Calculated properties

NaCl-type sodium hydride was studied in r2SCAN meta-GGA, where its E_above_hull equals 0.0 meV/atom, its atomization energy per atom equals 1.99 eV per atom and its crystallographic density D_x equals 1.45 g/cc. When NaH (Fm-3m) is measured, the cohesive energy is 91.8 kcal/mol, or 1.99 eV per atom (298 K) and the density is 1.36 g/cm³ (rock salt, X-ray density).
Ag₂SiTe₃ in Cc was studied in r²SCAN+rVV10, where its E_above_hull equals 21 meV/atom, its atomization energy per atom equals 3.17 eV per atom, its crystallographic density D_x equals 5.84 g/cc and its E_form (SOC) equals -0.056 eV per atom.